Simulation summary

CoKS2 [R3m, rhombohedral]
functional: PBEsol
remark: without LO-TO splitting
top zone-centre optical mode: 346 cm-1